Computed values

| Formula | Space group | Case | Theory | Remark | Barrier to migration parallel to the (001) plane [eV] | Upper limit on the migration energy for diffusion in all three dimensions [eV] | Peak energy of the highest impurity–vacancy exchange step, measured from the most strongly bound impurity–vacancy pair [eV] |
|---|---|---|---|---|---|---|---|
| WSi2 | I4/mmm | Ir migration by the vacancy mechanism, starting from Ir on Si's site and a vacancy of Si, whose lowest pair has Ir moved to W's site | r2SCAN | not checked against measurements; an upper bound; sensitive to the numerical settings; activation energies built on it missed their lab check | 1.27 | 3.59 | 0.68 |